DFT results

At the r2SCAN+rVV10 level, a surface Si atom (bonded to 4 O, and to N of the adsorbate; 1.2 Å below the adsorbate-free surface's top heavy atom) beside intact adsorbed Hf(NEt2)4 on amorphous SiO2 with a surface fluorine density of 4.1 nm⁻² (0.69 nm⁻² coverage) (remark: one small patch, and a learned potential made the glass; the surface is metastable, as it has a lower form) shows a d_min(Si–O) of 1.67 Å, a longest Si–O bond length of 1.81 Å and an interatomic distance of the Si-N bond (substrate to adsorbate) of 1.90 Å.